Simulation summary

When KLaO₂ (space group P6₃/mmc) (at 10 GPa) is calculated with PET-OMat-S (machine-learned potential), the elastic stiffness c44 is 33.44 GPa, the ν (Hill average) is 0.312, the longitudinal acoustic velocity (polycrystalline average) is 5.571 km/s, the shear sound speed (polycrystalline) is 2.913 km/s and the Debye temperature from elastic constants is 378.6 K.